{"compound": "gas-phase ion-pair formation e⁻ + GeMeF → GeMe⁺ + F⁻ + e⁻", "method": "CCSD(T)//ωB97X-D3(BJ)", "remark": "not checked against measurements", "thermochemical onset at 0 K [eV]": 9.13}
{"compound": "gas-phase dissociative electron attachment e⁻ + TaCl(NMe2) → Ta(NMe2)⁻ + Cl", "method": "PBE0-D3(BJ)//ωB97X-D3(BJ)", "remark": "not checked against measurements; a ground state's spin is unsure", "thermochemical onset at 0 K [eV]": 4.80}
{"compound": "gas-phase dissociative ionization e⁻ + GaHMeCl → GaHCl⁺ + CH3 + 2 e⁻", "method": "CCSD(T)//ωB97X-D3(BJ)", "remark": "not checked against measurements", "thermochemical onset at 0 K [eV]": 10.76}
{"compound": "dissociative ionization of gaseous AsH(OH) to AsH⁺ + OH + 2e⁻ by electron impact", "method": "B2GP-PLYP-D3(BJ)//ωB97X-D3(BJ)", "remark": "not checked against measurements", "thermochemical onset at 0 K [eV]": 12.73}
{"compound": "the gas-phase ion-pair formation e⁻ + TiCp(OH)3 → TiCp(OH)2⁺ + OH⁻ + e⁻", "method": "r2SCAN-D4//ωB97X-D3(BJ)", "remark": "not checked against measurements", "thermochemical onset at 0 K [eV]": 9.14}
{"compound": "gas-phase dissociative electron attachment e⁻ + TiCl2(NMe2)2 → TiCl2(NMe2) + NMe2⁻", "method": "PBE0-D3(BJ)//ωB97X-D3(BJ)", "remark": "not checked against measurements", "thermochemical onset at 0 K [eV]": 2.64}
{"compound": "gas-phase dissociative electron attachment e⁻ + RhCp(OH2) → RhCp⁻ + H2O", "method": "r2SCAN-D4//ωB97X-D3(BJ)", "remark": "not checked against measurements", "thermochemical onset at 0 K [eV]": -0.10}
{"compound": "electron-impact ion-pair formation from gas-phase PO2I giving POI⁺ and O⁻", "method": "B2GP-PLYP-D3(BJ)//ωB97X-D3(BJ)", "remark": "not checked against measurements", "thermochemical onset at 0 K [eV]": 13.18}